Simulation summary

Calculations on the reaction O-H* + SiMe3(NEt2) → O-SiMe3* + HNEt2 (SiMe3(NEt2) = (diethylamino)trimethylsilane) on amorphous SiO2 film surface with an areal OH density of 4.1/nm² (at a gas pressure of 10 Pa, in a 1.45 nm² simulation cell) with transition-state theory on r2SCAN+rVV10 (remark: this method missed its lab check on sticking probabilities; one patch of a glass that a learned potential made; the adsorbed and transition states count from slightly different forms of the surface; the reference surface relaxed to a lower form; the slab has a lower form) yield a log10 of the net rate per site in s⁻¹ at 150 °C, ignoring competing reactions of 2.9, a log10 of the net rate per site in s⁻¹ at 250 °C, ignoring competing reactions of 1.8, a log10 of the net rate per site in s⁻¹ at 350 °C, ignoring competing reactions of 1.0 and a log10 of the net rate per site in s⁻¹ at 450 °C, ignoring competing reactions of 0.4.
With transition-state theory on rev-vdW-DF2//r2SCAN+rVV10, we obtain for the reaction O-H* + MoO2Cl2 → O-MoO2Cl* + HCl at a full inhibitor layer of CF3C2H4SH (bound by CF3C2H4SH + OH* → C3H4SF3* + H2O; 2.7 per nm²), less one molecule per cell, on amorphous Al2O3 film surface with an areal OH density of 7.2/nm² (at a gas pressure of 10 Pa, in a 1.11 nm² simulation cell) (remark: not checked against measurements; from a constrained structure, not a true saddle; one patch of a glass that a learned potential made; the slab has a lower form; with estimated vibrations) a log10 of the net rate per site in s⁻¹ at 250 °C, ignoring competing reactions of -2.0, a log10 of the net rate per site in s⁻¹ at 400 °C, ignoring competing reactions of -1.6 and a log10 of the net rate per site in s⁻¹ at 550 °C, ignoring competing reactions of -1.3.